formula & case & theory & remark & defect-induced increase in the s-electron population of the atom's sphere \\
\hline
amorphous InGaZnO4 of low density (5.53 g/cm³) & In atom (with a share of the trapped electrons; neighbours O at 2.22, 2.28, 2.34, 2.40 and 2.43 Å; nearest metal In at 3.03 Å; 2.95 Å from the defect) at interstitial H (charge -1; as a hydroxyl; nearest metals In at 2.6 Å, In at 2.7 Å, In at 2.9 Å, Ga at 3.1 Å and In at 3.3 Å) & DFT (r2SCAN) & a learned potential made the glass; metals trap two of the electrons, and in HSE06 such forms are almost never as stable as charge +1 & 0.15 \\